Calculated properties

crystal  space group  functional  wire-grid extinction ratio at 193 nm [dB]  wire-grid transmittance at 193 nm [%]
Cd2Sb2O4IBr  Pm  Meep, on r²SCAN+rVV10 with the gap of HSE06  35.2  24